Simulation summary

[HSE06] YInSe3 (010) surface in P2_1/m, 6.2 Å thick film: surface energy = 0.53 J m⁻²
[HISS] Sc6ZnTe2 (10-10) surface in P-62m, 20.0 Å thick film (remark: doubtful: it includes the strain energy of another functional's geometry): surface energy = 0.85 J m⁻²
[GGA-PBEsol] PdTl2Br2Cl4 in I4/mmm, (100) surface, 6.9 Å film: surface energy = 0.09 J m⁻²
[r2SCAN+SOC] Sc3Ir2Cu (100) surface in Cmmm, 4.6 Å thick film (remark: doubtful: it includes the strain energy of another functional's geometry): surface energy = 1.55 J m⁻²
[r2SCAN+SOC] Ta2RuN3 (10-10) surface in P-62m, 17.7 Å thick film: surface energy = 3.21 J m⁻²
[optPBE-vdW] GaPbIO6 in P312, (11-20) surface, 10.3 Å film (remark: doubtful: it includes the strain energy of another functional's geometry): surface energy = 1.05 J m⁻²
[MACE-MPA-0 (machine-learned potential)] Sc5SiS5 (100) surface in C2/m, 16.5 Å thick film: surface energy = 1.32 J m⁻²
[HSE06] HfIrAl2 (010) surface in Cmcm, 4.8 Å thick film (remark: doubtful: it includes the strain energy of another functional's geometry): surface energy = 2.15 J m⁻²